Computed values

Q: What does r2SCAN+rVV10 give for Rh2Pd6ZnIn7 [P4/mmm]?
A: The net magnetic moment is 0.0 μB/atom.

Q: What does r2SCAN give for NiCuZn2 [Pmmn]?
A: The net magnetic moment is 0.0 μB/atom.

Task: estimate the r2SCAN result for K3Sr5Ge4Ta4O24 [P4/mmm].
Answer: net magnetic moment 0.0 μB/atom

Task: estimate the PBEsol result for Zr5ScGeN2Te [Pmmn].
Answer: net magnetic moment 0.0 μB/atom